Computed values

Within r2SCAN meta-GGA, neutral Vac$_{O}$ in BaNi$_2$As$_2$O$_8$ in R$\bar{3}$ is found to have a vacancy-induced change in total magnetic moment of 0.00 μB.
Neutral Vac$_{Te}$ in Mo$_6$ThTe$_8$ in R$\bar{3}$ was studied in r2SCAN meta-GGA, where its vacancy-induced change in total magnetic moment equals 0.00 μB.
Within r2SCAN+U, neutral Va$_{O}$ in VLiO$_3$ in P2$_1$/c is found to have a vacancy-induced change in total magnetic moment of 2 μB.
Neutral Vac$_{Ag}$ in Hg$_2$Mg$_2$Ag$_3$Tl$_5$Na$_2$S$_{14}$ in P2$_1$ was studied in r2SCAN meta-GGA, where its vacancy-induced change in total magnetic moment equals 0.00 μB.
A neutral Se vacancy in Sr4As2Se in I-42d was studied in r2SCAN meta-GGA, where its vacancy-induced change in total magnetic moment equals 0.00 μB.
Within r2SCAN meta-GGA, neutral Vac$_{Sn}$ in Sn$_4$RhLa$_5$ in Cmcm is found to have a vacancy-induced change in total magnetic moment of 0.28 μB.
Within r2SCAN+rVV10, neutral Vac$_{Pb}$ in PbSrSe$_2$ in R$\bar{3}$m is found to have a vacancy-induced change in total magnetic moment of 0.00 μB.
Neutral Vac$_{Te}$ in Te$_2$Se in P6$_3$mc was studied in r2SCAN+rVV10, where its vacancy-induced change in total magnetic moment equals 0.00 μB.